Simulation summary

## bixbyite In2O3 (Ia-3), Mg on In's site next to a vacancy of In, on the In site with 6 O neighbours at a mean 2.18 Å and the In site with 6 O neighbours at a mean 2.19 Å, net spin 3 μB at charge +1 and 2 μB at charge 0
HSE results
remark: the same atoms are lower as another defect; such values missed their lab check
structural relaxation energy of the q = +1 state from the atomic positions of the q = 0 state: 0.73 eV
mean number of phonons emitted (Huang–Rhys factor) on relaxing in charge state +1 from the charge 0 geometry: 22
effective phonon energy ħΩ in charge state +1, along the +1/0 configuration coordinate: 26 meV
structural relaxation energy of the q = 0 state from the atomic positions of the q = +1 state: 1.07 eV
mean number of phonons emitted (Huang–Rhys factor) on relaxing in charge state 0 from the charge +1 geometry: 31
effective phonon energy ħΩ in charge state 0, along the +1/0 configuration coordinate: 30 meV

## beta-Ga2O3, (H_i + N_O) complex, on the O site with 3 Ga neighbours at a mean 1.87 Å, net spin 0 μB at charge +2 and 1 μB at charge +1, in a metastable form at charge +1
r²SCAN results
remark: one charge is never the lowest (negative U); the pair isn't bound at some charges; from an extrapolated curve; such values missed their lab check
structural relaxation energy of the q = +2 state from the atomic positions of the q = +1 state: 1.58 eV
mean number of phonons emitted (Huang–Rhys factor) on relaxing in charge state +2 from the charge +1 geometry: 22
structural relaxation energy of the q = +1 state from the atomic positions of the q = +2 state: 3.61 eV
mean number of phonons emitted (Huang–Rhys factor) on relaxing in charge state +1 from the charge +2 geometry: 100

## HfZrO4 (Pc), Ta on Hf's site, net spin 1 μB at charge 0 and 2 μB at charge -1
r²SCAN results
remark: such values missed their lab check
structural relaxation energy of the q = 0 state from the atomic positions of the q = -1 state: 0.71 eV
mean number of phonons emitted (Huang–Rhys factor) on relaxing in charge state 0 from the charge -1 geometry: 14
effective phonon energy ħΩ in charge state 0, along the 0/-1 configuration coordinate: 42 meV
effective phonon energy ħΩ in charge state -1, along the 0/-1 configuration coordinate: 37 meV

## β-Si3N4, (Ti_Si + Mg_Si) complex, net spin 0 μB at charge 0 and 1 μB at charge -1, in a metastable form at charge -1
HISS results
remark: such values missed their lab check
structural relaxation energy of the q = -1 state from the atomic positions of the q = 0 state: 3.35 eV

## m-ZrO2, Sr_Zr, net spin 0 μB at charge 0 and 1 μB at charge -1, in a metastable form at charge 0
r²SCAN results
remark: one charge is never the lowest (negative U); from an extrapolated curve; such values missed their lab check
structural relaxation energy of the q = 0 state from the atomic positions of the q = -1 state: 1.23 eV
mean number of phonons emitted (Huang–Rhys factor) on relaxing in charge state 0 from the charge -1 geometry: 22
structural relaxation energy of the q = -1 state from the atomic positions of the q = 0 state: 3.66 eV
mean number of phonons emitted (Huang–Rhys factor) on relaxing in charge state -1 from the charge 0 geometry: 110

## diamond cubic Si (Fd-3m), Sn on Si's site next to Te on Si's site, net spin 1 μB at charge +1 and 0 μB at charge 0
r²SCAN results
remark: depends on the cell's size; such values missed their lab check
structural relaxation energy of the q = +1 state from the atomic positions of the q = 0 state: 0.01 eV
mean number of phonons emitted (Huang–Rhys factor) on relaxing in charge state +1 from the charge 0 geometry: 0.37
effective phonon energy ħΩ in charge state +1, along the +1/0 configuration coordinate: 29 meV
structural relaxation energy of the q = 0 state from the atomic positions of the q = +1 state: 0.01 eV
mean number of phonons emitted (Huang–Rhys factor) on relaxing in charge state 0 from the charge +1 geometry: 0.36
effective phonon energy ħΩ in charge state 0, along the +1/0 configuration coordinate: 28 meV

## GaAs, (H_i + Se_As) complex, net spin 0 μB at charge +2 and 1 μB at charge +1, in a metastable form at charge +1
DD-r2SCAN results
remark: one charge is never the lowest (negative U); the pair isn't bound at some charges; such values missed their lab check
structural relaxation energy of the q = +2 state from the atomic positions of the q = +1 state: 0.38 eV
mean number of phonons emitted (Huang–Rhys factor) on relaxing in charge state +2 from the charge +1 geometry: 19
effective phonon energy ħΩ in charge state +2, along the +2/+1 configuration coordinate: 20 meV
structural relaxation energy of the q = +1 state from the atomic positions of the q = +2 state: 0.31 eV
mean number of phonons emitted (Huang–Rhys factor) on relaxing in charge state +1 from the charge +2 geometry: 18
effective phonon energy ħΩ in charge state +1, along the +2/+1 configuration coordinate: 17 meV

## InGaZnO4 (P2/m, monoclinic), (F_i + Al_Ga) complex, with its cations ordered, net spin 3 μB at charge +2 and 2 μB at charge +1
HISS results
remark: the same atoms are lower as another defect; from an extrapolated curve; such values missed their lab check
structural relaxation energy of the q = +2 state from the atomic positions of the q = +1 state: 1.29 eV
mean number of phonons emitted (Huang–Rhys factor) on relaxing in charge state +2 from the charge +1 geometry: 45